Simulation summary

[DFT (PBEsol)] clean W-terminated WC(0001) surface with an adsorbed Sn_2 cluster, putative global minimum, unreacted with the surface (remark: the same calculation in r2SCAN+rVV10 missed its lab check): binding energy per atom against isolated adatoms (positive if bound) = 0.30 eV, energy to detach one atom as an isolated adatom = 0.59 eV
[hybrid DFT (HSE06)] HZO (HfZrO4) (Pc), Ga substituting for Hf paired with Y substituting for Hf, polar orthorhombic phase, Hf and Zr in alternate (001) planes, charge -1, spin 1/2, about C1 symmetry, nucleus: Hf with 7 O at 2.05 to 2.24 Å, 3.64 Å from the atom with the most spin (remark: a lower, rearranged state exists; the isotropic part lacks core polarization): principal ¹⁷⁷Hf hyperfine value (smallest in size) = -8.02 MHz, principal ¹⁷⁷Hf hyperfine value (middle in size) = -8.83 MHz, principal ¹⁷⁷Hf hyperfine value (largest in size) = -9.02 MHz
[LAK] La substituting for Si in a stack of a-HfO2 and a-SiO2 between TiN(001) electrodes, with 1.7 extra O per nm², 9.6 Å from the electrode's outer plane at interface 2 (with the amorphous SiO2) and 1.2 Å from the boundary between the oxides, in the amorphous SiO2, at a site bonded to 4 O, 8.6×10¹³ per cm² (remark: one site in one model; the defect moves or rebonds away from this site): charge state at the electrode's Fermi level = -1 e, number of Bader electrons that the electrode gains from the defect = -0.44, Bader charge of the La atom = 2.23 e
[harmonic transition-state theory on rev-vdW-DF2] reaction AlH3(N(CH3)3)* → AlH2(N(CH3)3)* + H* on Al-terminated Al3Ti(110) precovered with 7.1 Br per nm², in-plane cell area 1.4 nm² (remark: this method missed its lab check on clean surfaces' barriers; the layer has a lower arrangement that the search missed; the surface itself rearranges; the layer rearranges into a higher form than its reference, and a lower one may exist; the search may have missed a lower arrangement of the layer; may include a further rebuilding of the surface; may be too fast, as any rise to the separated fragments isn't counted): log10 of the reaction probability per collision from the gas (300 °C, if the layer doesn't block it) = 0.0
[HSE06 ΔSCF on r2SCAN geometries] zincblende zinc sulfide, Al substituting for Zn, charge +1, atom: S with 1 Al at 2.27 Å and 3 Zn at 2.40 Å, 2.3 Å from the defect (remark: such values missed their lab check, which had only other elements): core-level S 2p binding-energy shift (relative to the perfect crystal) = 0.80 eV
[HSE06 on r2SCAN geometries] amorphous Ga-Zn-O with Ga:Zn = 1:1, O atom (bonded to 1 Ga and 2 Zn; to 2 Ga and 2 Zn without the defect; 1.90 Å from the defect) at an O vacancy (charge +2; the missing O was bonded to 2 Ga and 1 Zn; nearest metals Ga at 1.9 Å, Zn at 2.0 Å, Ga at 2.7 Å, Ga at 3.3 Å and Zn at 3.4 Å) (remark: such values missed their lab check; a learned potential made the glass): quadrupole coupling C_Q of ¹⁷O = 2.82 MHz
[r2SCAN+rVV10] ZnO(0001) (wurtzite, hydroxylated, 5.6 bridging OH per nm²), reaction O-H* + InCl3 → O-InCl2* + HCl (first ligand exchange), in-plane supercell area of 1.08 nm² (remark: the polar slab has an unscreened field): change in the cell's outward dipole (after the step, with any gaseous product gone, from the surface before the step) = -0.98 e Å
[DFT (r2SCAN)] amorphous In-Ga oxide (In:Ga = 2:1), O atom (bonded to 4 In; to 3 In and 1 Ga without the defect; 3.23 Å from the defect) at interstitial H (charge -1; as a hydroxyl; nearest metals In at 2.4 Å, Ga at 2.4 Å, In at 2.6 Å, In at 2.6 Å and In at 3.1 Å) (remark: such values missed their lab check; a learned potential made the glass; metals trap two of the electrons, and in HSE06 such forms are almost never as stable as charge +1; includes a lasting rearrangement of the glass; the sign means little, as η is near 1): quadrupole coupling C_Q of ¹⁷O = -2.74 MHz, field-gradient asymmetry η = 0.97